Compound & Symmetry & System & Theory & Remark & Result \\
\hline
Ta6RhPt5 & No. 71 & neutral vacant tantalum site (Va_{Ta}) (next to 7 Pt, 1 Rh and 4 Ta), 36-atom cell, from the pure elements & HSE06 hybrid DFT & doubtful: it includes the strain energy of another functional's geometry & energy of formation 2.78 eV \\
La3Rh2CuIn3 & No. 189 & - & r2SCAN meta-GGA & - & a-axis length 7.605 Å; c-axis length 4.159 Å; density 8.216 g/cm³; average distance from each atom to its closest neighbor 2.916 Å; shortest interatomic contact 2.772 Å \\